Relaxed structures from a DFT study of Zn on Al's site near the interface of amorphous Al2O3 on amorphous InGaZnO4

They can include metastable forms and reference structures, such as a clean host or a free molecule. Learned potentials proposed many of the starting structures, and made any amorphous part.

A periodic cell (Al51Ga20In20O158Zn21, charge +1), relaxed in r2SCAN:
270
Lattice="11 0 0 0 11 0 0 0 25.6374" pbc="T T T"
Ga 8.318 3.693 0.327
O 7.592 9.436 0.305
O 0.259 9.913 0.278
In 2.574 3.933 0.525
O 5.706 7.115 0.614
Zn 6.883 0.2 0.653
Zn 3.548 0.523 0.672
Ga 5.693 5.243 1.101
O 8.993 5.281 1.089
In 10.952 6.108 1.141
In 3.607 7.509 1.096
In 9.42 9.071 1.133
O 5.848 3.197 1.2
O 1.39 7.7 1.155
O 3.839 5.375 1.35
O 9.085 2.624 1.645
O 3.37 9.792 1.607
O 3.085 2.176 1.651
Zn 10.99 2.865 1.673
O 0.419 0.946 1.78
Zn 1.498 9.652 1.847
O 0.936 4.453 2.183
O 5.828 0.26 2.345
Ga 5.832 2.077 2.595
O 9.688 7.48 2.554
O 8.85 10.538 2.592
O 6.423 5.535 2.881
Zn 8.473 5.751 2.945
O 4.377 7.694 3.093
Ga 10.422 0.279 3.166
Ga 2.878 1.998 3.448
O 0.453 9.688 3.512
In 4.345 9.879 3.484
Zn 8.879 2.813 3.555
O 1.145 6.707 3.694
O 7.173 2.044 3.869
O 4.628 2.663 3.907
Zn 5.028 4.671 3.997
Ga 1.378 4.853 3.964
Ga 10.795 7.932 3.975
O 2.956 0.335 4.172
In 7.467 10.902 4.246
O 9.36 4.515 4.257
Zn 2.959 7.098 4.289
In 6.1 7.32 4.323
O 1.665 2.985 4.363
O 6.088 9.386 4.487
O 10.123 1.433 4.565
O 3.242 5.165 4.569
Zn 1.66 10.144 5.035
O 7.974 6.89 5.061
O 3.034 8.81 5.138
Ga 5.738 2.382 5.526
O 6.195 4.202 5.568
Zn 0.132 2.896 5.651
O 8.82 10.08 5.65
O 10.708 8.073 5.769
O 0.855 4.877 5.873
O 6.65 0.894 6.028
In 8.327 4.975 5.977
O 5.083 6.787 6.126
In 2.795 4.019 6.369
O 4.139 2.302 6.58
In 9.832 0.512 6.716
Zn 0.333 6.495 6.748
In 8.74 8.222 6.677
O 0.907 10.719 6.734
In 3.943 8.274 6.959
Zn 2.746 0.886 7.082
O 9.718 2.628 7.069
O 1.496 2.509 7.174
O 4.191 10.367 7.344
Zn 5.668 5.351 7.358
O 9.455 6.235 7.404
O 1.814 7.625 7.594
In 6.408 10.804 7.75
O 7.438 4.436 7.808
O 7.025 8.775 7.814
Ga 0.851 9.224 7.851
O 3.997 4.494 8.032
O 8.45 0.399 8.361
In 8.061 2.549 8.54
Ga 4.376 2.687 8.535
O 10.141 8.904 8.468
O 6.046 1.882 8.646
In 0.236 3.063 8.778
Zn 8.542 5.522 9.034
O 3.308 1.147 9.098
O 4.204 8.294 9.089
O 5.914 6.083 9.25
Ga 3.87 10.193 9.242
O 1.947 9.723 9.334
O 10.929 1.078 9.397
Zn 2.24 7.583 9.575
O 9.441 3.835 9.656
In 6.314 8.13 9.668
O 5.668 10.397 9.881
Zn 1.619 0.51 10.029
O 1.661 3.911 10.011
Ga 9.974 7.931 10.057
O 8.306 7.076 10.213
Ga 4.65 5.256 10.282
In 9.363 0.176 10.377
O 4.501 3.388 10.378
O 0.466 6.935 10.366
Zn 6.004 1.347 10.56
O 7.936 1.695 10.653
O 3.167 6.371 10.754
Ga 2.84 2.998 11.18
O 9.739 9.355 11.263
O 2.132 1.384 11.637
In 1.178 5.346 11.593
In 9.146 3.003 11.713
O 3.396 9.342 11.788
Ga 4.211 7.488 11.947
O 5.402 5.888 11.975
Zn 7.49 6.346 11.962
O 5.906 8.431 11.964
O 5.168 1.215 12.258
O 10.957 3.674 12.277
Zn 5.031 10.306 12.323
O 8.107 4.632 12.435
O 10.07 1.007 12.485
O 2.808 4.214 12.546
Ga 0.876 1.228 12.948
Ga 9.797 8.921 13.065
O 8.297 7.764 13.223
Ga 2.285 9.119 13.277
Zn 4.35 4.876 13.405
O 0.54 8.274 13.383
O 3.246 7.35 13.48
O 0.564 5.62 13.621
Ga 5.934 2.019 13.678
O 7.799 2.197 13.735
Ga 6.685 8.446 13.785
O 1.488 10.741 13.852
O 5.869 3.828 13.991
O 6.254 10.203 14.047
Al 0.05 4.003 14.084
Al 7.726 4.088 14.069
O 0.828 2.406 14.317
O 9.495 9.978 14.533
Al 0.637 6.994 14.626
In 9.303 1.091 14.756
O 9.404 3.821 14.839
O 7.436 5.6 15.043
O 3.087 9.242 15.068
O 5.716 7.619 15.219
O 4.112 5.697 15.309
Al 3.629 7.519 15.298
O 5.327 1.462 15.373
O 10.19 7.263 15.579
Al 1.911 10.445 15.602
O 1.963 6.78 15.721
Al 6.182 10.935 15.66
O 3.049 3.387 15.773
Al 5.8 5.719 15.834
Al 1.377 2.505 16.05
O 0.661 4.257 15.987
Al 2.44 5.044 16.039
Al 8.633 6.509 16.032
Al 9.806 9.007 16.01
O 7.83 0.317 16.205
O 2.224 0.993 16.282
O 8.168 8.271 16.326
Al 4.575 2.767 16.397
O 0.436 9.687 16.354
O 10.493 1.879 16.472
Al 9.773 3.576 16.659
O 5.717 4.12 16.767
O 5.518 9.761 16.782
Al 6.503 8.236 16.933
O 8.047 2.827 17.226
O 8.917 5.166 17.183
O 3.942 7.674 17.258
O 6.636 6.407 17.371
Al 7.256 4.346 17.615
O 2.705 10.169 17.686
Al 7.882 1.164 17.763
O 2.488 5.206 17.812
Al 4.167 9.322 17.826
O 4.267 1.946 17.915
O 1.517 2.591 18.025
Al 2.611 1.055 18.13
Al 0.962 9.599 18.07
Al 2.71 6.876 18.287
O 10.307 3.534 18.475
O 1.353 7.953 18.532
O 6.465 0.551 18.631
Al 10.864 1.802 18.627
Al 1.153 4.3 18.644
O 10.179 9.116 18.58
O 6.743 8.517 18.709
O 0.851 0.228 18.814
O 9.299 0.835 18.758
O 0.121 5.754 18.914
Al 9.445 5.054 19.212
Al 7.199 6.806 19.15
O 7.465 4.754 19.326
O 8.941 6.845 19.324
Al 10.686 7.458 19.263
Al 5.092 1.529 19.465
O 4.537 9.362 19.605
Al 9.456 10.324 19.663
Al 6.364 9.991 19.785
O 3.309 0.898 19.883
O 3.465 6.724 19.882
O 1.886 4.236 20.333
O 0.438 1.948 20.43
O 5.969 2.819 20.449
O 5.953 6.405 20.359
O 7.971 10.189 20.517
Al 0.961 0.231 20.705
Al 4.829 7.783 20.699
Al 6.159 4.635 20.787
O 2.033 9.776 20.834
O 5.545 0.37 20.868
O 9.765 4.71 20.939
Al 3.737 10.474 20.947
Al 2.945 5.489 21.018
O 0.099 7.485 21
O 10.428 10.404 21.087
O 6.168 8.798 21.446
Al 1.308 2.998 21.484
O 4.372 4.603 21.622
Al 6.569 1.669 21.824
Al 0.04 5.776 21.822
Al 1.654 8.2 21.772
O 3.556 8.25 21.912
O 1.809 6.284 22.122
Al 7.558 9.623 22.143
O 8.263 2.321 22.239
O 7.215 4.84 22.291
Al 8.883 4.143 22.378
O 1.004 0.508 22.52
O 2.705 2.494 22.524
O 0.42 3.971 22.635
O 3.857 10.938 22.755
Al 10.595 10.27 22.867
O 6.964 0.123 23.005
Al 4.149 3.433 22.955
O 9.036 9.084 22.991
O 5.622 2.462 23.134
O 9.79 5.952 23.099
Al 2.474 0.876 23.315
O 0.744 8.878 23.273
Zn 4.107 7.751 23.623
Al 6.65 5.681 23.746
O 4.993 6.135 23.678
Al 5.328 10.781 23.746
Al 9.267 7.472 23.766
Al 8.682 1.688 23.865
O 9.998 0.52 24.188
O 9.312 3.514 24.199
O 7.57 7.141 24.192
Al 0.098 3.909 24.336
O 5.434 9.13 24.295
O 4.055 3.457 24.728
O 2.739 8.084 24.865
O 2.132 0.525 24.971
Al 5.716 2.629 25.031
Al 0.979 8.426 25.022
O 6.737 4.548 25.132
O 5.184 0.806 25.215
O 7.506 1.916 25.197
O 1.006 5.126 25.206
O 10.25 7.668 25.243
Al 6.577 8.211 25.22
O 0.563 2.562 25.372
Al 0.434 0.738 25.528

A periodic cell (Al51Ga20In20O158Zn21, net moment 1 μB), relaxed in r2SCAN:
270
Lattice="11 0 0 0 11 0 0 0 25.6374" pbc="T T T"
Ga 8.308 3.708 0.257
O 0.227 9.932 0.265
O 5.56 7.17 0.403
O 7.551 9.441 0.355
In 2.561 3.954 0.455
Zn 6.801 0.189 0.642
Zn 3.52 0.557 0.646
Ga 5.671 5.34 0.998
O 8.889 5.322 1.046
In 3.502 7.509 1.084
In 9.402 9.089 1.112
O 5.899 3.297 1.171
In 10.886 6.132 1.151
O 1.289 7.728 1.222
O 3.818 5.372 1.334
O 3.083 2.235 1.627
O 9.099 2.666 1.606
Zn 0 2.9 1.644
O 3.311 9.873 1.625
O 0.422 0.979 1.755
Zn 1.442 9.665 1.844
O 0.879 4.505 2.209
O 5.805 0.324 2.371
O 8.801 10.608 2.522
Ga 5.808 2.16 2.55
O 9.602 7.523 2.577
O 6.364 5.655 2.803
Zn 8.402 5.808 2.905
Ga 10.369 0.336 3.099
O 4.299 7.736 3.059
Ga 2.84 2.062 3.423
Zn 8.855 2.91 3.49
O 0.382 9.749 3.518
In 4.258 9.928 3.487
O 7.153 2.136 3.822
O 1.044 6.75 3.794
O 4.594 2.735 3.86
Zn 4.963 4.747 3.894
Ga 1.323 4.906 3.98
Ga 10.715 8.001 3.987
In 7.361 10.956 4.125
O 2.915 0.423 4.203
O 9.311 4.598 4.241
Zn 2.876 7.16 4.256
In 6.019 7.367 4.287
O 1.648 3.041 4.384
O 10.114 1.514 4.498
O 5.999 9.432 4.486
O 3.199 5.227 4.56
O 7.891 6.946 5.043
Zn 1.596 10.229 5.02
O 2.955 8.876 5.113
Ga 5.714 2.482 5.467
O 6.142 4.3 5.493
O 8.73 10.096 5.496
Zn 0.136 2.979 5.681
O 10.631 8.169 5.798
O 6.586 0.959 5.942
O 0.834 4.924 5.915
In 8.251 5.035 5.947
O 5.034 6.863 6.116
In 2.795 4.089 6.371
In 9.759 0.579 6.462
O 4.146 2.38 6.579
In 8.642 8.27 6.6
Zn 0.264 6.559 6.722
O 0.818 10.793 6.72
In 3.859 8.33 6.918
Zn 2.731 0.975 7.062
O 9.734 2.657 7.053
O 1.503 2.578 7.217
Zn 5.625 5.417 7.332
O 4.13 10.435 7.288
O 9.383 6.32 7.399
O 1.731 7.711 7.593
In 6.33 10.851 7.64
O 7.402 4.435 7.77
O 7.026 8.852 7.813
Ga 0.795 9.318 7.856
O 8.415 0.441 8.112
O 3.981 4.546 8.054
In 8.057 2.564 8.485
Ga 4.389 2.735 8.547
O 10.105 9.075 8.617
O 6.051 1.901 8.661
In 0.209 3.073 8.813
Zn 8.483 5.533 9.015
O 4.172 8.354 9.031
O 3.3 1.198 9.103
O 5.938 6.139 9.233
Ga 3.851 10.258 9.187
O 1.934 9.796 9.323
O 10.924 1.147 9.566
Zn 2.259 7.667 9.557
O 9.38 3.81 9.676
In 6.285 8.178 9.653
O 5.661 10.407 9.793
In 9.35 10.902 9.922
Zn 1.627 0.548 10.108
O 1.598 3.912 10.123
Ga 9.989 7.911 10.121
O 8.321 7.085 10.221
Ga 4.698 5.296 10.281
O 4.497 3.439 10.38
O 0.507 6.956 10.358
Zn 6.076 1.246 10.551
O 8.034 1.441 10.573
O 3.208 6.429 10.729
Ga 2.871 3.012 11.227
O 9.787 9.39 11.286
In 1.354 5.457 11.596
O 2.225 1.375 11.71
In 9.049 2.833 11.697
O 3.374 9.339 11.846
O 5.904 8.495 11.932
O 5.446 5.923 11.969
Zn 7.525 6.298 11.957
Ga 4.248 7.517 11.957
O 5.188 1.231 12.234
O 10.898 3.404 12.373
O 8.171 4.576 12.407
Zn 4.976 10.333 12.396
O 2.837 4.252 12.57
O 10.216 1.169 12.782
Ga 1.061 1.205 13.107
Ga 9.81 8.906 13.069
O 8.3 7.763 13.18
Ga 2.291 9.061 13.347
Zn 4.383 4.928 13.434
O 0.553 8.196 13.363
O 0.424 5.523 13.496
O 3.282 7.28 13.476
Ga 5.92 2.037 13.681
O 7.789 2.161 13.668
Ga 6.695 8.445 13.759
O 5.902 3.844 13.983
Al 7.769 4.057 14.049
O 6.247 10.202 14.035
O 1.533 10.676 13.966
Al 0.093 3.914 14.158
O 1.112 2.483 14.36
O 9.548 9.962 14.53
Al 0.606 6.875 14.573
In 9.307 1.103 14.813
O 9.434 3.685 14.851
O 7.5 5.57 15.014
O 3.131 9.171 15.093
O 5.767 7.593 15.194
Al 3.654 7.461 15.328
O 5.341 1.461 15.379
O 4.169 5.676 15.363
O 10.19 7.195 15.546
O 1.968 6.693 15.62
Al 1.992 10.372 15.743
Al 6.187 10.925 15.653
Al 5.872 5.676 15.832
O 3.112 3.395 15.886
O 0.683 4.257 16.008
Al 9.868 8.957 15.98
Al 1.468 2.495 16.12
Al 2.488 5.038 16.117
Al 8.625 6.486 16.088
O 7.837 0.29 16.191
O 2.293 0.971 16.329
O 8.222 8.276 16.324
O 0.472 9.609 16.411
O 10.582 1.852 16.471
Al 4.619 2.733 16.476
Al 9.823 3.532 16.687
O 5.529 9.731 16.741
O 5.784 4.084 16.785
Al 6.547 8.239 16.914
O 8.101 2.741 17.206
O 8.945 5.097 17.161
O 6.734 6.402 17.325
O 3.978 7.625 17.296
Al 7.328 4.251 17.625
O 2.717 10.094 17.641
Al 7.89 1.095 17.78
Al 4.217 9.294 17.844
O 2.528 5.22 17.88
O 4.296 1.893 17.977
O 1.558 2.584 18.063
Al 2.64 1.011 18.195
Al 1.008 9.524 18.151
O 10.319 3.481 18.494
Al 2.853 6.846 18.467
O 6.481 0.5 18.635
Al 10.888 1.762 18.622
O 1.438 7.875 18.598
O 9.335 0.76 18.727
Al 1.181 4.291 18.688
O 6.777 8.505 18.677
O 10.255 9.055 18.651
O 0.897 0.214 18.8
O 0.119 5.703 18.898
Al 7.23 6.822 19.128
Al 9.463 5.01 19.245
O 7.539 4.654 19.316
O 8.962 6.803 19.302
Al 10.729 7.391 19.298
Al 5.107 1.412 19.524
O 4.576 9.485 19.547
Al 9.462 10.263 19.665
Al 6.345 9.906 19.826
O 3.34 0.797 19.945
O 3.575 6.637 20.059
O 6.055 6.321 20.335
O 0.423 1.92 20.434
O 6.007 2.786 20.405
O 1.877 4.214 20.382
O 7.984 10.119 20.499
Al 0.926 0.21 20.71
Al 6.222 4.57 20.742
O 1.887 9.708 20.737
O 5.705 0.361 20.951
O 9.794 4.696 20.972
O 0.099 7.431 21.029
Al 3.634 10.208 20.957
Al 2.969 5.406 21.127
O 10.375 10.434 21.112
Al 5.002 7.459 21.266
Al 1.268 2.973 21.5
O 6.236 8.768 21.468
O 4.402 4.466 21.635
Al 6.67 1.694 21.729
Al 1.646 8.159 21.767
O 3.559 8.471 21.839
Al 0.072 5.767 21.854
O 8.296 2.368 22.216
O 1.855 6.28 22.188
Al 7.606 9.636 22.155
O 7.207 4.81 22.278
Al 8.889 4.174 22.422
O 0.99 0.448 22.521
O 2.654 2.426 22.515
O 0.447 3.977 22.664
O 3.857 10.94 22.735
Al 4.144 3.261 22.878
O 5.143 6.664 22.937
Al 10.596 10.232 22.875
O 9.056 9.07 23.014
O 7.2 0.209 23.06
O 5.585 2.23 23.103
O 9.795 5.944 23.117
Al 2.455 0.814 23.295
O 0.743 8.851 23.284
Al 5.399 0.066 23.642
Al 6.527 5.819 23.575
Zn 4.09 8.196 23.669
Al 8.55 1.523 23.786
Al 9.257 7.456 23.775
O 9.98 0.517 24.184
O 9.298 3.57 24.21
O 7.546 7.172 24.174
O 5.558 9.39 24.225
Al 0.065 3.932 24.346
O 4.065 3.499 24.636
O 2.722 8.108 24.901
O 2.109 0.528 24.96
Al 5.723 2.726 25.022
O 6.551 4.643 24.97
Al 0.976 8.415 25.043
Al 6.547 8.294 25.142
O 7.484 1.998 25.164
O 0.971 5.15 25.23
O 5.179 0.904 25.252
O 10.22 7.671 25.258
O 0.583 2.585 25.359
Al 0.406 0.755 25.497

A periodic cell (Al51Ga20In20O158Zn21, charge -1), relaxed in r2SCAN:
270
Lattice="11 0 0 0 11 0 0 0 25.6374" pbc="T T T"
Ga 8.309 3.701 0.261
O 7.558 9.441 0.347
O 0.226 9.928 0.262
O 5.563 7.174 0.41
In 2.556 3.95 0.457
Zn 6.787 0.18 0.634
Zn 3.521 0.549 0.64
Ga 5.669 5.34 1.003
O 8.883 5.316 1.048
In 10.883 6.125 1.146
In 3.499 7.507 1.086
In 9.404 9.08 1.119
O 5.901 3.291 1.173
O 1.283 7.723 1.215
O 3.815 5.373 1.319
O 3.084 2.226 1.619
O 9.097 2.66 1.611
O 3.317 9.857 1.611
Zn 10.999 2.889 1.651
O 0.418 0.968 1.756
Zn 1.447 9.659 1.842
O 0.882 4.498 2.198
O 5.801 0.313 2.357
O 8.817 10.583 2.542
Ga 5.821 2.145 2.552
O 9.612 7.505 2.576
O 6.365 5.643 2.808
Zn 8.403 5.791 2.917
Ga 10.385 0.316 3.116
O 4.303 7.722 3.061
Ga 2.851 2.043 3.418
Zn 8.864 2.886 3.503
O 0.4 9.729 3.521
In 4.269 9.91 3.479
O 7.164 2.103 3.822
O 1.07 6.736 3.782
O 4.604 2.709 3.862
Zn 4.987 4.721 3.921
Ga 1.336 4.891 3.973
Ga 10.732 7.977 3.985
O 2.91 0.393 4.174
O 9.31 4.581 4.242
In 7.385 10.937 4.151
Zn 2.899 7.138 4.282
In 6.026 7.352 4.305
O 1.643 3.022 4.354
O 10.114 1.488 4.51
O 6.018 9.415 4.461
O 3.211 5.2 4.555
Zn 1.61 10.202 5.038
O 7.896 6.929 5.058
O 2.979 8.859 5.129
Ga 5.72 2.451 5.484
O 6.165 4.264 5.498
O 8.748 10.084 5.532
Zn 0.135 2.949 5.666
O 10.64 8.135 5.789
O 0.843 4.902 5.904
O 6.591 0.924 5.952
In 8.262 5.016 5.964
O 5.031 6.842 6.124
In 2.798 4.053 6.366
In 9.773 0.558 6.519
O 4.151 2.344 6.576
In 8.664 8.254 6.632
Zn 0.284 6.538 6.73
O 0.827 10.755 6.73
In 3.869 8.314 6.949
O 9.724 2.642 7.042
Zn 2.745 0.943 7.089
O 1.499 2.529 7.172
O 4.14 10.416 7.315
Zn 5.633 5.411 7.369
O 9.405 6.299 7.4
O 1.741 7.69 7.608
In 6.347 10.843 7.678
O 7.41 4.44 7.79
O 7.019 8.828 7.82
Ga 0.801 9.297 7.892
O 3.986 4.521 8.022
O 8.424 0.428 8.17
In 8.076 2.569 8.523
Ga 4.398 2.73 8.553
O 10.102 9.044 8.609
O 6.064 1.897 8.655
In 0.243 3.055 8.797
Zn 8.528 5.519 9.031
O 3.312 1.186 9.115
O 4.181 8.344 9.057
Ga 3.862 10.241 9.225
O 5.911 6.124 9.259
O 1.939 9.774 9.345
O 10.936 1.113 9.515
O 9.435 3.818 9.648
Zn 2.245 7.612 9.583
In 6.291 8.157 9.674
O 5.677 10.416 9.82
O 1.695 3.893 10.005
In 9.343 10.947 10.023
Zn 1.63 0.527 10.118
Ga 9.98 7.903 10.126
O 8.311 7.072 10.224
Ga 4.689 5.293 10.342
O 4.53 3.427 10.378
O 0.481 6.92 10.363
Zn 6.095 1.291 10.568
O 8.051 1.527 10.598
O 3.197 6.417 10.761
Ga 2.878 3.002 11.201
O 9.769 9.371 11.294
In 1.204 5.326 11.594
O 2.179 1.39 11.705
In 9.204 2.849 11.737
O 3.383 9.368 11.832
O 5.899 8.492 11.939
O 5.442 5.934 12.008
Zn 7.532 6.283 11.975
Ga 4.225 7.518 11.971
O 5.199 1.242 12.244
O 10.981 3.662 12.251
O 8.135 4.54 12.384
Zn 4.999 10.341 12.386
O 2.849 4.245 12.528
O 10.132 1.059 12.757
Ga 0.955 1.245 13.067
Ga 9.813 8.942 13.098
O 8.308 7.765 13.192
Ga 2.303 9.123 13.345
Zn 4.348 4.92 13.446
O 0.561 8.275 13.405
O 3.283 7.348 13.509
O 0.575 5.616 13.619
Ga 5.918 2.055 13.694
O 7.778 2.181 13.742
Ga 6.697 8.444 13.759
O 5.883 3.862 14.003
Al 0.091 3.988 14.048
Al 7.767 4.06 14.043
O 6.257 10.204 14.034
O 1.546 10.745 13.951
O 1.039 2.521 14.335
Al 0.658 6.977 14.64
O 9.514 9.942 14.586
In 9.31 1.079 14.786
O 9.461 3.769 14.813
O 7.491 5.581 15.013
O 3.142 9.229 15.106
O 5.759 7.605 15.201
Al 3.665 7.507 15.341
O 5.322 1.46 15.383
O 4.151 5.701 15.359
O 10.212 7.231 15.594
Al 6.191 10.934 15.648
O 1.993 6.774 15.72
Al 1.982 10.425 15.713
Al 5.857 5.675 15.82
O 3.097 3.421 15.867
Al 9.855 8.973 16.046
Al 1.442 2.528 16.091
O 0.686 4.274 16.081
Al 2.472 5.071 16.123
Al 8.644 6.496 16.057
O 7.833 0.301 16.198
O 2.279 1.01 16.325
O 8.204 8.261 16.343
O 0.484 9.639 16.402
O 10.568 1.871 16.463
Al 4.6 2.745 16.463
Al 9.848 3.573 16.649
O 5.537 9.748 16.746
O 5.769 4.088 16.779
Al 6.523 8.23 16.917
O 8.099 2.774 17.188
O 8.945 5.125 17.157
O 6.694 6.391 17.339
O 4.003 7.662 17.313
Al 7.321 4.282 17.605
O 2.723 10.139 17.655
Al 7.885 1.13 17.765
Al 4.22 9.333 17.843
O 2.55 5.236 17.894
O 4.287 1.915 17.975
O 1.552 2.594 18.071
Al 1.019 9.55 18.131
Al 2.632 1.04 18.188
O 10.312 3.502 18.485
Al 2.857 6.873 18.456
O 6.481 0.527 18.638
Al 10.878 1.785 18.604
O 1.439 7.905 18.603
O 10.238 9.07 18.6
O 9.323 0.784 18.723
Al 1.173 4.309 18.653
O 6.766 8.511 18.681
O 0.878 0.226 18.801
O 0.118 5.726 18.883
Al 7.223 6.825 19.119
Al 9.461 5.025 19.225
O 7.532 4.671 19.306
O 8.957 6.819 19.303
Al 10.724 7.41 19.279
Al 5.102 1.431 19.518
O 4.576 9.513 19.55
Al 9.46 10.279 19.642
Al 6.345 9.924 19.815
O 3.334 0.822 19.949
O 3.574 6.662 20.058
O 6.056 6.336 20.343
O 0.406 1.931 20.433
O 6.002 2.805 20.404
O 1.86 4.233 20.368
O 7.986 10.123 20.487
Al 0.917 0.224 20.7
Al 6.225 4.585 20.733
O 1.887 9.726 20.739
O 5.707 0.38 20.952
O 9.788 4.71 20.958
O 0.094 7.452 21.014
Al 3.63 10.229 20.952
Al 2.96 5.418 21.108
O 10.373 10.43 21.096
Al 4.998 7.473 21.263
Al 1.258 2.991 21.483
O 6.229 8.786 21.475
O 4.389 4.48 21.632
Al 6.664 1.716 21.724
Al 0.064 5.784 21.832
Al 1.644 8.171 21.755
O 3.556 8.485 21.84
Al 7.608 9.646 22.141
O 8.296 2.374 22.215
O 1.846 6.291 22.174
O 7.206 4.815 22.276
Al 8.895 4.186 22.416
O 0.98 0.453 22.517
O 2.64 2.44 22.51
O 0.43 3.982 22.656
O 3.852 10.956 22.732
Al 4.135 3.272 22.873
O 5.141 6.674 22.938
Al 10.595 10.234 22.863
O 9.053 9.076 23.006
O 7.199 0.212 23.061
O 5.583 2.249 23.099
O 9.789 5.958 23.099
Al 2.446 0.826 23.288
O 0.739 8.854 23.279
Al 5.396 0.067 23.634
Al 6.522 5.823 23.572
Zn 4.083 8.201 23.668
Al 8.542 1.519 23.781
Al 9.251 7.463 23.768
O 9.974 0.516 24.18
O 9.294 3.585 24.211
O 7.542 7.175 24.172
O 5.547 9.396 24.235
Al 0.063 3.927 24.342
O 4.055 3.498 24.633
O 2.717 8.1 24.898
O 2.106 0.53 24.955
Al 5.719 2.733 25.018
O 6.537 4.647 24.968
Al 0.971 8.412 25.038
Al 6.544 8.297 25.141
O 5.177 0.909 25.24
O 7.483 2.002 25.159
O 0.968 5.146 25.222
O 10.215 7.669 25.252
O 0.574 2.58 25.358
Al 0.402 0.749 25.495
